Simulation summary

MnP-type VAs / GGA-PBEsol / formation energy -0.6 eV per atom
SrV4O10 [P-1] / r²SCAN / volume 13 Å³ per atom